the gas-phase reaction ZrCp2(OiPr)2 → ZrCp2(OH)(OiPr) + propene was studied in transition-state theory on ωB97M(2)//PBE0-D3(BJ) (remark: not checked against measurements), where its log10 of the high-pressure-limit unimolecular rate constant k∞ in s⁻¹ at 200 °C equals -15.4, its log10 of the high-pressure-limit unimolecular rate constant k∞ in s⁻¹ at 300 °C equals -10.3 and its log10 of the high-pressure-limit unimolecular rate constant k∞ in s⁻¹ at 400 °C equals -6.7.
Within transition-state theory on CCSD(T)//PBE0-D3(BJ), the gas-phase reaction Zr(nPr)(OMe)3 → ZrH(OMe)3 + propene (remark: not checked against measurements) is found to have a log10 of the high-pressure-limit unimolecular rate constant k∞ in s⁻¹ at 200 °C of -1.8, a log10 of the high-pressure-limit unimolecular rate constant k∞ in s⁻¹ at 300 °C of 0.8 and a log10 of the high-pressure-limit unimolecular rate constant k∞ in s⁻¹ at 400 °C of 2.7.
Within transition-state theory on PBE0-D3(BJ), the gas-phase reaction B(vinyl)3 → BH(vinyl)2 + C2H2 (remark: not checked against measurements) is found to have a log10 of the high-pressure-limit unimolecular rate constant k∞ in s⁻¹ at 200 °C of -10.7, a log10 of the high-pressure-limit unimolecular rate constant k∞ in s⁻¹ at 300 °C of -6.3 and a log10 of the high-pressure-limit unimolecular rate constant k∞ in s⁻¹ at 400 °C of -3.1.
the gas-phase reaction AsH2Br → AsH + HBr was studied in transition-state theory on r²SCAN-D4//ωB97M-V (remark: not checked against measurements; the products need a change of spin), where its log10 of the high-pressure-limit unimolecular rate constant k∞ in s⁻¹ at 200 °C equals -9.5, its log10 of the high-pressure-limit unimolecular rate constant k∞ in s⁻¹ at 300 °C equals -5.4 and its log10 of the high-pressure-limit unimolecular rate constant k∞ in s⁻¹ at 400 °C equals -2.4.
the gas-phase reaction Si(NMe2)3(NEtMe) → Si(NHMe)(NMe2)3 + C2H4 was studied in transition-state theory on r²SCAN-D4//PBE0-D3(BJ) (remark: not checked against measurements), where its log10 of the high-pressure-limit unimolecular rate constant k∞ in s⁻¹ at 200 °C equals -17.6, its log10 of the high-pressure-limit unimolecular rate constant k∞ in s⁻¹ at 300 °C equals -12.2 and its log10 of the high-pressure-limit unimolecular rate constant k∞ in s⁻¹ at 400 °C equals -8.4.
the gas-phase reaction TaF4(NMe2) → TaHF4 + MeN=CH2 was studied in transition-state theory on PBE0-D3(BJ) (remark: not checked against measurements; the saddle lies below the separated products), where its log10 of the high-pressure-limit unimolecular rate constant k∞ in s⁻¹ at 200 °C equals -8.4, its log10 of the high-pressure-limit unimolecular rate constant k∞ in s⁻¹ at 300 °C equals -4.7 and its log10 of the high-pressure-limit unimolecular rate constant k∞ in s⁻¹ at 400 °C equals -2.0.
Within transition-state theory on r²SCAN-D4//PBE0-D3(BJ), the gas-phase reaction P(OiPr)3 → PH(OiPr)2 + Me2CO (remark: not checked against measurements) is found to have a log10 of the high-pressure-limit unimolecular rate constant k∞ in s⁻¹ at 200 °C of -12.6, a log10 of the high-pressure-limit unimolecular rate constant k∞ in s⁻¹ at 300 °C of -8.0 and a log10 of the high-pressure-limit unimolecular rate constant k∞ in s⁻¹ at 400 °C of -4.8.
Within transition-state theory on ωB97M-V//PBE0-D3(BJ), the gas-phase reaction W(NEtMe)6 → WH(NEtMe)5 + MeN=CHMe (remark: not checked against measurements) is found to have a log10 of the high-pressure-limit unimolecular rate constant k∞ in s⁻¹ at 200 °C of -16.1, a log10 of the high-pressure-limit unimolecular rate constant k∞ in s⁻¹ at 300 °C of -11.0 and a log10 of the high-pressure-limit unimolecular rate constant k∞ in s⁻¹ at 400 °C of -7.4.
Within transition-state theory on r²SCAN-D4//PBE0-D3(BJ), the gas-phase reaction Zr(NEt2)(OMe)3 → Zr(NHEt)(OMe)3 + C2H4 (remark: not checked against measurements) is found to have a log10 of the high-pressure-limit unimolecular rate constant k∞ in s⁻¹ at 200 °C of -16.0, a log10 of the high-pressure-limit unimolecular rate constant k∞ in s⁻¹ at 300 °C of -10.8 and a log10 of the high-pressure-limit unimolecular rate constant k∞ in s⁻¹ at 400 °C of -7.2.
Within transition-state theory on ωB97M(2)//PBE0-D3(BJ), the gas-phase reaction GeH3(NCO) → GeH2 + HNCO (remark: not checked against measurements) is found to have a log10 of the high-pressure-limit unimolecular rate constant k∞ in s⁻¹ at 200 °C of -15.1, a log10 of the high-pressure-limit unimolecular rate constant k∞ in s⁻¹ at 300 °C of -10.1 and a log10 of the high-pressure-limit unimolecular rate constant k∞ in s⁻¹ at 400 °C of -6.5.
the gas-phase reaction SiMe3(NMe2) → SiHMe3 + MeN=CH2 was studied in transition-state theory on PBE0-D3(BJ) (remark: not checked against measurements), where its log10 of the high-pressure-limit unimolecular rate constant k∞ in s⁻¹ at 200 °C equals -23.9, its log10 of the high-pressure-limit unimolecular rate constant k∞ in s⁻¹ at 300 °C equals -17.4 and its log10 of the high-pressure-limit unimolecular rate constant k∞ in s⁻¹ at 400 °C equals -12.9.
Within transition-state theory on PBE0-D3(BJ), the gas-phase reaction SiH3(iPr) → SiH4 + propene (remark: not checked against measurements) is found to have a log10 of the high-pressure-limit unimolecular rate constant k∞ in s⁻¹ at 200 °C of -22.4, a log10 of the high-pressure-limit unimolecular rate constant k∞ in s⁻¹ at 300 °C of -16.2 and a log10 of the high-pressure-limit unimolecular rate constant k∞ in s⁻¹ at 400 °C of -11.9.